Calculated properties

When an O atom (bonded to 2 In, 1 Ga and 1 Zn; 2.91 Å from the defect) at an O vacancy (charge +2; the missing O was bonded to 3 In and 1 Ga; nearest metals In at 2.4 Å, In at 2.6 Å, Ga at 2.7 Å, In at 3.0 Å and Zn at 3.6 Å) in low-density amorphous InGaZnO4 (4.75 g/cm³) is calculated with HSE06 on r2SCAN geometries (remark: such values missed their lab check; a learned potential made the glass; the structure isn't a minimum in HSE06; includes a lasting rearrangement of the glass), the C_Q(¹⁷O) is 1.28 MHz.